Calculated properties

According to HSE, Ba₂LaNbO₆ (I4/m) has an enthalpy of formation of -3.11 eV atom⁻¹.
At the PET-OMat-S (machine-learned potential) level, Sc3Te2Se (P-3m1) shows an enthalpy of formation of -1.26 eV atom⁻¹.
According to r²SCAN, LaCeNi2O6 (R32) (remark: doubtful: the cells may be in different spin or electronic states, so their differences needn't come from the stated change) has an enthalpy of formation of -2.45 eV atom⁻¹.
According to DFT-LDA, KS₈ (I4̄m2) (remark: doubtful: it includes the strain energy of another functional's geometry) has an enthalpy of formation of -0.22 eV atom⁻¹.